Task: estimate the DFT (PBEsol) result for PtRh4Ti5 (space group #123).
Answer: bulk modulus K 208 GPa

Task: estimate the ADP (force field) result for Ta7Cu6 (space group R-3m).
Answer: bulk modulus K 193 GPa

Task: estimate the r2SCAN meta-GGA result for RbMg4PAs2 (space group P4/mmm).
Answer: bulk modulus K 31 GPa

Task: estimate the PET-MAD-S 1.6 (machine-learned potential) result for AuGa3Sc2 (space group #156).
Answer: bulk modulus K 89 GPa

Q: What does PET-OMAD-S (machine-learned potential) give for AlKSSe (space group #1)?
A: The bulk modulus K is 17 GPa.

Q: What does HSE06 hybrid DFT give for LiNbRhIn (space group F-43m)?
A: The bulk modulus K is 155 GPa.

Task: estimate the DFT (PBEsol) result for BMg2Pd6 (space group #225).
Answer: bulk modulus K 160 GPa

Task: estimate the r2SCAN meta-GGA result for CaOSe2Si (space group #19).
Answer: bulk modulus K 31 GPa

Q: What does SevenNet-0+D3(BJ) (machine-learned potential) give for Ca4MgSe6Sr (space group #12)?
A: The bulk modulus K is 53 GPa.

Q: What does r2SCAN meta-GGA give for AlNi3U2 (space group #194) (remark: doubtful)?
A: The bulk modulus K is 142 GPa.

Task: estimate the CHGNet 0.3.0 (machine-learned potential) result for KS2Y (space group #194).
Answer: bulk modulus K 35 GPa

Task: estimate the Stillinger-Weber (force field) result for ordered Cd0.75Zn0.25Se0.75Te0.25 (space group #25).
Answer: bulk modulus K 54 GPa

Task: estimate the PET-OMat-S (machine-learned potential) result for Rb2PbCl4 (space group C2/m) (remark: doubtful: it relaxed to a cell whose proportions differ from the given one's by over 8%).
Answer: bulk modulus K 13 GPa

Task: estimate the PET-MAD-S 1.6 (machine-learned potential) result for BiHInNa (space group #186).
Answer: bulk modulus K 25 GPa

Task: estimate the PET-OMat-S (machine-learned potential) result for Co3Ni2Pd (space group #38).
Answer: bulk modulus K 171 GPa

Task: estimate the EAM (force field) result for Co5Zr (space group #65).
Answer: bulk modulus K 171 GPa

Task: estimate the BEEF-vdW result for VPO5 (oxovanadium(V) phosphate) (space group #129) (starting from the P4/nmm structure).
Answer: bulk modulus K 54 GPa

Q: What does DFT (PBEsol) give for CdGa2Hf (space group #123) (using the HfZnGa2 cell parameters)?
A: The bulk modulus K is 166 GPa.

Q: What does MEAM (force field) give for CoFe9Mn2 (space group #187)?
A: The bulk modulus K is 172 GPa.

Task: estimate the PET-OMat-S (machine-learned potential) result for LiScTiCoCu2Al3 (space group Pm).
Answer: bulk modulus K 96 GPa

In experiments on InSb (zincblende, F-43m), the bulk modulus is 47 GPa.
Q: What does r2SCAN meta-GGA give for wurtzite InSb (space group P63mc)?
A: The bulk modulus K is 43 GPa.

Task: estimate the DFT (PBEsol) result for AlBa2Bi5 (space group #107).
Answer: bulk modulus K 37 GPa

Task: estimate the DFT (PBEsol) result for Ir3SnY3 (space group #63).
Answer: bulk modulus K 124 GPa

Task: estimate the PET-OMat-S (machine-learned potential) result for Pb2BiInS5 (space group Cmc21) (remark: doubtful: it relaxed to a cell whose proportions differ from the given one's by over 8%).
Answer: bulk modulus K 22 GPa

Q: What does PET-OMAD-S (machine-learned potential) give for In3Ga2BP6 (space group P3m1)?
A: The bulk modulus K is 74 GPa.

Q: What does PET-OMAD-S (machine-learned potential) give for Ge2Ta2Ti (space group #127)?
A: The bulk modulus K is 172 GPa.

Task: estimate the DFT (PBEsol) result for AlNb6Pb (space group #200).
Answer: bulk modulus K 170 GPa

Q: What does MACE-MPA-0 (machine-learned potential) give for Mo2N5TiZr2 (space group #160)?
A: The bulk modulus K is 226 GPa.

Q: What does MACE-MPA-0+D3(BJ) (machine-learned potential) give for C4O2Se4 (space group P21/c) (remark: doubtful: it relaxed to a cell whose proportions differ from the given one's by over 8%)?
A: The bulk modulus K is 17 GPa.

Task: estimate the DFT-LDA result for FLiSeSr (space group #129).
Answer: bulk modulus K 55 GPa

Task: estimate the PET-MAD-S 1.6 (machine-learned potential) result for RbBaRhF6 (space group F-43m).
Answer: bulk modulus K 44 GPa

Task: estimate the Stillinger-Weber (force field) result for Hg4Cd3Se2Te5 (space group R3m).
Answer: bulk modulus K 45 GPa